Crystal; Symmetry; Theory; Remark; Enthalpy of formation [eV/atom]
NiSn4; Fmmm, no. 69; HSE06; -; -0.04
MgGa2Se2Te2; P1; r2SCAN; -; -0.76
Ti2Ru2NiCuAl2; P-4m2, no. 115; MS-PBEl; -; -0.63
Al6Ge5; R-3c, no. 167; PBEsol; -; 0.04
SrMgO2; I41/amd, no. 141; PBEsol+D3(BJ); -; -2.81
W2VC2Si; Cm, no. 8; PBEsol; -; 0.03
Cu3BiTe4; I4/mmm, no. 139; PBEsol; -; 0.13
ZrRh2; Fd-3m, no. 227; HSE06; doubtful: it includes the strain energy of another functional's geometry; -0.73
CdSn3TeSSe2; Amm2; r2SCAN; -; -0.40
LiInRuH6; P312, no. 149; PBEsol; -; -0.13
Lu2S; P63mc, no. 186; SevenNet-l3i5 (machine-learned potential); -; -1.24
V5Pb; Cmmm; r2SCAN+rVV10; -; 0.11